First-principles data

| formula | symmetry | theory | DOS(E<sub>F</sub>) [per eV per atom] |
|---|---|---|---|
| tetragonal La<sub>2</sub>Pd<sub>4</sub>ZnAl<sub>3</sub> | P-4m2 | r²SCAN | 0.69 |
| orthorhombic Ta<sub>3</sub>W<sub>2</sub>Mo<sub>3</sub> | Immm | r²SCAN | 0.44 |
| orthorhombic ScHfRh<sub>4</sub>Si<sub>2</sub> | Amm2 | r²SCAN | 0.39 |
| orthorhombic Sr<sub>2</sub>In | Cmcm | r²SCAN | 0.54 |
| tetragonal Y<sub>4</sub>ZrIn<sub>5</sub> | P4/mmm | r²SCAN | 0.61 |
| tetragonal ZrPd<sub>14</sub>Ag | P4/mmm | r²SCAN | 1.02 |
| RbKZn2BiAs | P3m1 | r²SCAN+rVV10 | 0.046 |
| orthorhombic Zr<sub>3</sub>Pt<sub>4</sub>Si<sub>4</sub> | Immm | r²SCAN | 0.19 |
| monoclinic La<sub>6</sub>As<sub>3</sub>P<sub>2</sub>Se | C2/m | r²SCAN+rVV10 | 0.20 |
| CaRh4In8 | I4/mmm | r²SCAN | 0.48 |
| MgTi2Pd9 | P4/mmm | r²SCAN | 0.57 |
| orthorhombic PtRuO<sub>4</sub> | Cmmm | r²SCAN | 0.056 |